With AM05, we obtain for cubic ordered K<sub>0.75</sub>Na<sub>0.25</sub>NbO<sub>3</sub> [Im-3m] (remark: doubtful: it includes the strain energy of another functional's geometry) an excess enthalpy over a mechanical mixture of Pm-3m KNbO<sub>3</sub> and Pm-3m NaNbO<sub>3</sub> of 0.942 meV atom⁻¹.
With DFT-LDA, we obtain for chlorine at the sulfur position (Cl<sub>S</sub>) (site 3 of 7) in monoclinic ordered Hf<sub>0.5</sub>Zr<sub>0.5</sub>S<sub>1.75</sub>Te<sub>0.25</sub> [Pm] (1 of 14 replaced) (remark: doubtful: it includes the strain energy of another functional's geometry) a substitution energy of -0.37 eV.
Calculations on tetragonal Al1 Pd5 Zn4 (1 1 0) [P4/mmm] (d<sub>slab</sub> = 6.6 Å) with PET-OMat-S (machine-learned potential) yield a specific surface energy of 1.04 J m⁻².
Calculations on tetragonal Fe2 Ni1 Pt1 (1 0 0) [I4/mmm] (d<sub>slab</sub> = 3.6 Å) with DFT (r2SCAN) yield an average nearest-neighbor distance of 2.502 Å, a vertical distance between the film's topmost and bottommost nuclei of 2.166 Å and a smallest interatomic separation of 2.501 Å.
Calculations on RbLiSnBrCl5 [P1] with DFT (PBEsol) (remark: doubtful) yield a hole eff. mass (directional harmonic avg.) of 3.717 m0.
With r2SCAN0, we obtain for monoclinic In2 S4 Te1 [C2/m] (remark: doubtful: it includes the strain energy of another functional's geometry) an excess enthalpy over a mechanical mixture of C2/m In<sub>2</sub>Te<sub>5</sub> and C2/m In<sub>2</sub>S<sub>5</sub> of -166.7 meV atom⁻¹.
With DFT (PBEsol), we obtain for monoclinic C8 Mg3 Sr1 [Cm] an atomic volume of 13.5 Å3/atom.
Calculations on Y4N2S2Se [C2/m] with PET-MAD-S 1.6+D3(BJ) (machine-learned potential) yield an atomic volume of 21.7 Å3/atom.
With DFT (r2SCAN), we obtain for monoclinic Hf1 K2 Pb1 Se4 [P2/m] a lattice parameter a of 7.461 Å, a lattice parameter b of 4.112 Å and a lattice parameter c of 7.869 Å.
Calculations on hafnium at the barium position (Hf<sub>Ba</sub>) in tetragonal Ba2 Nb5 O9 [P4/mmm] (1 of 4 replaced) with DFT (r2SCAN) yield a lattice parameter a of 4.196 Å, a lattice parameter c of 12.02 Å, a mean distance between the dopant and its 12 nearest neighbours of 2.791 Å and a ΔV<sub>atom</sub>/V<sub>atom</sub> of -1.033 %.
Calculations on bismuth at the tin position (Bi<sub>Sn</sub>) (4-fold site) in orthorhombic Ga1 La2 Rh4 Sn3 [C222] (1 of 9 replaced) with DFT (r2SCAN) yield a lattice parameter a of 6.331 Å, a lattice parameter b of 6.331 Å, a lattice parameter c of 10.63 Å, a mean distance between the dopant and its 4 nearest neighbours of 2.656 Å and a ΔV<sub>atom</sub>/V<sub>atom</sub> of 0.633 %.
With HSE06+D3(BJ), we obtain for a free-standing 2D crystal of rhombohedral Au1 La1 S1 Te1 [R-3m] (layer number N = 1) (remark: doubtful) a theoretical band gap of 0.48 eV.